Computed values

an isolated Pd adatom on Ni(100) was studied in RPBE, where its adatom–Ni bond length (shortest) at the lowest-barrier diffusion transition state equals 2.41 Å, its adatom z coordinate at the saddle point of the easiest hop, with the clean surface's topmost atom at z = 0 equals 1.95 Å, its net atomic charge from Bader analysis at the saddle of the easiest hop equals -0.16 e and its Hirshfeld spin moment (absolute value) of the diffusing adatom at the top of the lowest hopping barrier equals 0.22 Bohr magnetons.